DFT results

| compound | space group | system | theory | remark | calculated energy band gap [eV] |
|---|---|---|---|---|---|
| rhombohedral Cr3V3Ge2(10-10) surface | R32, no. 155 | d_slab = 5.6 Å | r2SCAN | doubtful | 0.0 |
| tetragonal Al3CuNiCo(110) surface | P4mm, no. 99 | d_slab = 4.1 Å | PBEsol+DMFT | - | 0.0 |
| tetragonal Sn3AuBa | I4mm, no. 107 | - | LDA | - | 0.0 |
| tetragonal CuZr8(100) surface | I4/mmm, no. 139 | d_slab = 4.7 Å | PBEsol | - | 0.0 |
| monoclinic V2PtSe6 | C2/m, no. 12 | - | HSE06+D3(BJ) | - | 0.0 |
| HfTi3N | Amm2 | - | r²SCAN+rVV10+SOC | - | 0.0 |
| tetragonal PdCoP(100) surface | P4/nmm, no. 129 | d_slab = 7.1 Å | HSE06 | - | 0.0 |
| tetragonal BeLiSb | P4/nmm, no. 129 | - | HSE06 | - | 1.1 |